compound	space group	theory	remark	alloy formation energy referenced to the Fd$\bar{3}$m phases of tin and silicon [meV/atom]
tin silicide (SnSi$_3$)	P$\bar{4}$m2	LAK	doubtful: it includes the strain energy of another functional's geometry	159.1